DFT results

the gas-phase dissociative ionization e⁻ + RhCp(CO)(PF3) → Rh(CO)(PF3) + Cp⁺ + 2 e⁻; ωB97M-V//ωB97X-D3(BJ) (remark: not checked against measurements); E$_{th}$ (thermochemical, 0 K) 12.10 eV